{"formula": "intermetallic Ti3PdAl4", "sg": "No. 123", "xc": "r2SCAN", "shear modulus [GPa]": 71, "Young's modulus [GPa]": 181}